Computed values

Within HLE17, Mg2Ir3Zn6 in C2/m is found to have an electronic DOS in a window of about ±0.4 eV centered on the Fermi energy of 0.361 states/eV per atom. Within HSE06 hybrid DFT, triclinic Cd₄MgS₃Se₂ in P1, no. 1 is found to have a calculated maximum bandgap in the neighbourhood of the Fermi energy of 2.183 eV and a calculated energy gap between occupied and unoccupied states of 2.183 eV. monoclinic AgPdF₄(100) surface in C2/m, no. 12 (10.7 Å film) was studied in HSE06 hybrid DFT (remark: doubtful), where its WF equals 6.92 eV. Within MACE-MPA-0 (machine-learned potential), trigonal RhRu₄(101̄1) surface in P3̄m1, no. 164 (9.3 Å film) is found to have a surface energy per unit area of 2.95 J/m2. Within HSE06 hybrid DFT, the (100) surface of HfTa6Mo2 in C2/m (9.8 Å film) is found to have an electronic DOS in a window of about ±0.2 eV centered on the Fermi energy of 0.784 states/eV per atom. Within r2SCAN+rVV10, TiSi2-type titanium digermanide(010) surface (10.7 Å film) (remark: doubtful: it includes the strain energy of another functional's geometry) is found to have a surface energy per unit area of 1.55 J/m2. Within r2SCAN+SOC, a neutral Y vacancy (next to 1 Bi, 2 P and 3 Te) in triclinic BiY₆P₂Te₃ in P1̄, no. 2 (36-atom cell) (remark: doubtful: the average over energy may be far from the value at the Fermi level itself, and can even change the other way) is found to have an electronic DOS in a window of about ±0.4 eV centered on the Fermi energy of 0.316 states/eV per atom. triclinic Rh₅CoW₆ in P1, no. 1 was studied in r2SCAN meta-GGA, where its cell volume per atom equals 14.4 Å³ per atom. Within r2SCAN meta-GGA, Ta incorporated on the Ti sublattice in tetragonal RhTi₂ in I4/mmm, no. 139 (1 in 18) is found to have a substitutional energy of 0.43 eV. The (100) surface of SrAuZnSi2 in I-4m2 (4.3 Å film) was studied in r2SCAN meta-GGA, where its WF equals 3.53 eV. Within HSE06 hybrid DFT, tetragonal Sn₂RhNiLa(100) surface in P4/nmm, no. 129 (4.4 Å film) is found to have a WF of 3.93 eV. K3HSe2O8 in C2/m was studied in vdW-DF-cx, where its electron effective mass m* equals 0.64 m_e. Neutral Cu at an interstitial site in orthorhombic Mg₂CaS₃ in Immm, no. 71 (30-atom cell, from the pure elements) was studied in r2SCAN meta-GGA, where its formation energy equals 3.46 eV. Sb incorporated on the Cr sublattice in tetragonal CrMoNb₆ in I4/mmm, no. 139 (1 in 4) was studied in HSE03, where its electronic DOS in a window of about ±0.4 eV centered on the Fermi energy equals 0.888 states/eV per atom. Within WC, a (001)-oriented slab of TiSc₄Sb₅ (about 14 Å thick ({100} on the underlying cubic axes), with Y for the outermost Sc) is found to have a WF of 3.87 eV. MgCd2Zn2Se5 in R3m was studied in HSE06 hybrid DFT, where its ΔH_f equals -0.92 eV per atom.